Q: What does r²SCAN+rVV10 give for La₃BiS₆ (R3̄, no. 148)?
A: The electron effective mass in the ab plane is 2.8 mₑ and the electron effective mass along [001] is 1.6 mₑ.

Task: estimate the r2SCAN result for Mg2VRh3 (P4/mmm).
Answer: resistivity–mean free path product along the worst axis 33.5 ×10⁻¹⁶ Ω m²

Q: What does r2SCAN give for V₄WRu (Cmmm, no. 65)?
A: The λ at the reflectance dip is 420 nm and the reflectivity at the dip is 57 %.

Q: What does r2SCAN give for TaMnCoRu (F-43m)?
A: The ħω_p is 2.68 eV, the rms band velocity at the Fermi level is 3.85 ×10⁵ m/s, the ρ0 × λ is 29.6 ×10⁻¹⁶ Ω m² and the current spin polarization is 48 %.

Q: What does r²SCAN+U+rVV10 give for Co₂PuI₈ (P1̄, no. 2)?
A: The ħω_p is 0.42 eV, the rms band velocity at the Fermi level is 0.66 ×10⁵ m/s, the ρ0 × λ is 196 ×10⁻¹⁶ Ω m², the ħω_p,min is 0.33 eV, the maximum plasma energy ħω_p is 0.50 eV and the resistivity × MFP along the best axis is 154 ×10⁻¹⁶ Ω m².

Task: estimate the r2SCAN result for NbFeNiAl (F-43m).
Answer: lightness in the CIE L*a*b* color space 77, CIELAB red-green coordinate a* 1, yellowness (b*) -2 and colour coordinate C* (CIELAB) 3

Q: What does r2SCAN give for Y₃Ge₂S (Immm, no. 71)?
A: The ε″ (interband, 3 eV) is 7.8 and the ε″ (interband, 5 eV) is 7.0.

Task: estimate the r²SCAN+U result for Cs₂Cu₃FeF₁₂ (C2/m, no. 12).
Answer: theoretical insulating-spin bandgap 1.28 eV

Q: What does r2SCAN give for ZrPd₇Sb₂ (I4/mmm, no. 139)?
A: The average atomic basin volume of zirconium from Bader analysis is 12.5 Å3, the average atomic basin volume of palladium from Bader analysis is 18.3 Å3 and the average atomic basin volume of antimony from Bader analysis is 19.8 Å3.

Task: estimate the r2SCAN result for Ba₃Ga₂SnSi (Imm2, no. 44).
Answer: Ba 5p electron count per atom (filled states) 6.0, centroid of the occupied Ba 5p PDOS (EF = 0) -14.01 eV, Ga 4s electron count per atom (filled states) 1.2, centroid of the occupied Ga 4s PDOS (EF = 0) -6.54 eV, Ga 4p electron count per atom (filled states) 2.6 and centroid of the occupied Ga 4p PDOS (EF = 0) -2.58 eV

Task: estimate the r²SCAN + SOC result for CsCdBrCl₂ (P4/mmm, no. 123).
Answer: valence-band spin splitting 0.00 meV, spin-splitting parameter α of the valence band 0.00 eV Å, energy separation of the spin-split conduction bands 0.00 meV and SOC-induced spin-splitting parameter α (conduction band) 0.00 eV Å

Q: What does r2SCAN give for MnPd₆Cu₅ (Cmmm, no. 65)?
A: The nearest-neighbour bond length d(Pd–Cu) is 2.57 Å and the nearest-neighbour bond length d(Mn–Pd) is 2.61 Å.

Q: What does r²SCAN+rVV10 give for Na₂HfGeTe₄ (P2/m, no. 10)?
A: The E(VB) − E(VB−1) is 0.37 eV.

Task: estimate the r²SCAN+rVV10 result for Ba₆Au₂Zn (Fmmm, no. 69).
Answer: σ_abs/V for a small spherical nanoparticle in water at λ = 400–700 nm 39 μm²/μm³ and σ_abs/V for a small spherical nanoparticle in water at λ = 700–1350 nm 7.4 μm²/μm³

Q: What does r2SCAN give for Y₂Pd₅Ga (I4mm, no. 107)?
A: The stiffness matrix element C11 is 187 GPa, the stiffness matrix element C12 is 64.6 GPa, the stiffness matrix element C13 is 75.8 GPa, the stiffness matrix element C33 is 132 GPa, the stiffness matrix element C44 is 31.0 GPa and the stiffness matrix element C66 is 23.3 GPa.

Q: What does r2SCAN give for Ba₃Hf₂O₅S₂ (I4/mmm, no. 139)?
A: The average partial charge on barium by Bader partitioning is 1.51 e, the average partial charge on hafnium by Bader partitioning is 2.62 e, the average partial charge on oxygen by Bader partitioning is -1.41 e and the average partial charge on sulfur by Bader partitioning is -1.37 e.